Computed values

F⁻ formation from gaseous CF2CFCF2 by electron-induced ion-pair dissociation, leaving CF2CFCF⁺, parent molecule: pentafluoroallyl radical by r2SCAN-D4//ωB97X-D3(BJ) (remark: not checked against measurements) → thermochemical threshold at 0 K 10.01 eV
gas-phase reaction RuO4 + SiCl(OSiH3)3 → RuO3(OSi(OSiH3)3)Cl, second reactant: a molecular model of a chloride; surface modeled: silica by PW6B95-D3(BJ)//ωB97X-D3(BJ) (remark: not checked against measurements; a species has a lower, rearranged form) → heat of reaction ΔH at 298 K 76.1 kJ/mol
the reaction SiH3N(CH3)2* → N(CH3)2* + SiH3* on Si-terminated TiSi(210) (axes b < c < a) by harmonic transition-state theory on rev-vdW-DF2 (remark: this method missed its lab check on barriers) → log10(k1/s⁻¹), forward step, T = 200 °C 7.5, log10(k1/s⁻¹), forward step, T = 300 °C 8.5, log10(k1/s⁻¹), forward step, T = 400 °C 9.2, log₁₀(k_−1/s⁻¹), reverse step, per site with θ = 1 for each reacting adsorbate, T = 300 °C 8.8, log10 of the probability of reaction per surface impingement from the gas at 300 °C 0.0
perovskite-type SrTiO3 with 2 Ta on the Ti sublattice and 1 vacancy on the Sr sublattice per 4 formula units, stress-free C2 cell, most stable ordering found, pseudocubic frame with a ≤ b ≤ c by r2SCAN+rVV10 (remark: not checked against measurements; the cell is polar, so this may be a frozen ferroelectric's response; its symmetry isn't settled; omits the quantum motion that keeps real SrTiO3 non-polar; includes local shifts around the defects) → polarization estimated from nominal ionic charges 3.8 μC/cm²
adsorbed CH4 on silicon-terminated MoSi2(10-11) (hexagonal polymorph) by rev-vdW-DF2 → ΔZPE of adsorption 0.02 eV, net QTAIM charge on the adsorbate -0.02 e, work function shift on adsorption at 1 adsorbate per 1.07 nm² -0.04 eV, ω_max of the adsorbate (harmonic) 3053 cm^-1
CuAu-I ordered In0.5Ga0.5As, indium–arsenic divacancy, ordered alloy, ground-state structure in each charge state by DFT-HSE06 (remark: not checked against measurements) → change in defect formation energy at -1.5% volumetric strain under hydrostatic deformation, charge state +1, Fermi level at the VBM -38 meV, change in defect formation energy at +1.5% volumetric strain under hydrostatic deformation, charge state +1, Fermi level at the VBM 15 meV, formation energy at -2% (001) biaxial strain relative to the unstrained crystal, charge state +1, Fermi level at the valence band maximum -175 meV, formation enthalpy change of the defect in charge state +1 with uniaxial loading along the tetragonal-cell [100] direction to -1% strain, preferred orientation, Fermi energy at the valence-band edge -1 meV, formation enthalpy change of the defect in charge state +1 with uniaxial loading along the tetragonal-cell [100] direction to +1% strain, preferred orientation, Fermi energy at the valence-band edge 48 meV
gas-phase dissociation 2-C4F8 → CF3CFCF + CF3, parent molecule: (E)-octafluoro-2-butene by ωB97M-V//ωB97X-D3(BJ) (remark: not checked against measurements) → D_0 4.51 eV
cluster of 4 Ag atoms on Al(111), before reaction with the surface by r2SCAN+rVV10 (remark: this method missed its lab check) → energy of the heaped or upright form less the flat-lying form 0.56 eV
nickel monoaluminide (Pm-3m), freestanding 0.72 nm thick membrane with (100) surface orientation, made, thickness 5 atomic layers, two Al-terminated surfaces, plus an ordered top-side H adlayer, areal density 6.1 at./nm² by RPBE on rescaled r2SCAN geometries (remark: this method missed its lab check on elements' work functions) → WF (avg. of top and bottom faces) 4.36 eV
tantalum nitride (Fm-3m), (100) cleavage by DFT-r2SCAN (remark: this method missed its lab check; in r2SCAN the structure is unstable, or nearly so, even before it's strained; may depend on the slab's thickness; r2SCAN probably overstates the clean faces' magnetism; leaves out plastic flow and lattice trapping) → Griffith fracture toughness K_Ic (min. over crack front orientations) 0.75 MPa m^0.5, Griffith K_Ic for the toughest crack-front direction 0.76 MPa m^0.5
one Re atom on free-standing monolayer 1H-MoS2 with a 21.8° tilt boundary of pentagons and heptagons, with S-S bonds by HSE06+rVV10 on r2SCAN+rVV10 geometries (remark: the same calculation in r2SCAN+rVV10 missed its lab check; a second code binds it more weakly) → E_bind at the most favourable binding site, free-atom reference, positive when bound 8.50 eV
AlH3(ads) → AlH2(ads) + H(ads) on the Mo(110) surface by RPBE//rev-vdW-DF2 → energy barrier for the surface reaction from the adsorbed initial state 0.42 eV, apparent activation energy relative to the gas-phase reactant -2.29 eV